First-principles data

Formula, Symmetry, System, Functional, Remark, Result
Ni7B3, P63mc, "neutral B-on-Ni antisite (site 2 of 3), 40-atom cell", r²SCAN+rVV10, -, density of states within about 0.4 eV of the Fermi energy 0.597 states/eV per atom
InGeTe3, -, "P substituting for Te in a sheet, 16.7% P", r²SCAN, -, theoretical largest spacing between adjacent energy levels near the Fermi level 1.176 eV; theoretical ε(lowest unoccupied) − ε(highest occupied) 0.000 eV
orthorhombic GeNb₂Ni₂Si, "Pmc2₁, No. 26", -, r²SCAN, -, formation energy from the elements -0.64 eV atom⁻¹
tetragonal GeO₅Sr₃, "I4/mcm, No. 140", "B substitutional on Ge (B_{Ge}), 1 of 4 replaced", BLYP, doubtful: it includes the strain energy of another functional's geometry, substitution energy E_sub -0.63 eV